DFT results

Q: What does r2SCAN+SOC give for a neutral B interstitial in Ta5Nb2MoC8 in C2/m (32-atom cell, from the pure elements) (remark: doubtful: it includes the strain energy of another functional's geometry)?
A: The formation energy is 2.93 eV.

Q: What does HSE06 give for a neutral antimony monovacancy (site 3 of 7) in GeSb$_7$Ti$_4$ in #6 (24 atoms per supercell, pure elements as reference) (remark: doubtful: it includes the strain energy of another functional's geometry)?
A: The formation energy is 2.18 eV.

Task: estimate the r2SCAN result for a neutral As-on-Sb antisite (next to 3 Al and 1 Ga) in Ga3Al3As4Sb2 in P3m1 (48-atom cell, from the pure elements) (remark: doubtful: it includes the strain energy of another functional's geometry).
Answer: formation energy -0.86 eV

Task: estimate the r2SCAN result for neutral niobium on the ruthenium site in intermetallic Nb$_6$RuIn in #200 (32 atoms per supercell, pure elements as reference).
Answer: formation energy 0.81 eV

Task: estimate the HSE06 result for the neutral carbon interstitial in intermetallic ScTaFe$_4$ in #216 (24 atoms per supercell, pure elements as reference) (remark: doubtful: it includes the strain energy of another functional's geometry).
Answer: formation energy 2.07 eV

Q: What does r2SCAN+rVV10 give for a neutral B interstitial in MnFe5Co6 in Immm (24-atom cell, from the pure elements) (remark: doubtful: it includes the strain energy of another functional's geometry)?
A: The formation energy is 2.04 eV.

Q: What does HSE06 give for a neutral ruthenium monovacancy (site 1 of 2) in intermetallic Nb$_5$Ru$_3$ in #123 (32-site supercell, μ_Ru at the Ru-rich limit) (remark: doubtful: it includes the strain energy of another functional's geometry)?
A: The formation energy is 2.85 eV.

Q: What does PBEsol give for a neutral palladium monovacancy in intermetallic MgPdGa in #187 (36 atoms per supercell, pure elements as reference)?
A: The formation energy is 2.11 eV.

Q: What does PBEsol give for the neutral hydrogen interstitial in As$_2$O$_8$ScY in #119 (36 atoms per supercell, pure elements as reference)?
A: The formation energy is 1.00 eV.

Task: estimate the r2SCAN+SOC result for neutral aluminum on the calcium site in intermetallic Ca$_2$Rh$_3$Al in #166 (24 atoms per supercell, pure elements as reference).
Answer: formation energy 0.42 eV

Q: What does MS-B86bl give for a neutral tungsten self-interstitial in tungsten carbide (W$_4$C$_3$) in #166 (28-site supercell, μ_C at the C-rich limit) (remark: doubtful: it includes the strain energy of another functional's geometry)?
A: The formation energy is 10.06 eV.

Q: What does MACE-MPA-0 (machine-learned potential) give for a neutral antimony self-interstitial in Ba$_2$MgO$_6$Sb in #225 (30 atoms per supercell, pure elements as reference)?
A: The formation energy is 0.36 eV.